Calculated properties

According to HSE06, holes in KPrO2 (R-3m) has a Seebeck coefficient at 300 K (doping 1e+18 per cm³) of 813 μV/K, a Seebeck coefficient at 300 K (doping 1e+19 per cm³) of 615 μV/K, a Seebeck coefficient at 300 K (doping 1e+20 per cm³) of 420 μV/K and a Seebeck coefficient at 300 K (doping 1e+21 per cm³) of 241 μV/K.